Computed values

crystal	space group	system	functional	computed smallest direct gap [eV]
CaCdC2O6	R-3	-	HSE06	6.466
InLiPI	R3m, #160	0.5 GPa	HSE06@PBE	1.652
Zr2As3NS12	Pm	-	HSE06@PBE	2.095
ordered Ga<sub>0.5</sub>Al<sub>0.5</sub>N	P3m1, #156	biaxial ε<sub>∥</sub> = +0.5%, (0001) plane	HSE06@PBE	4.160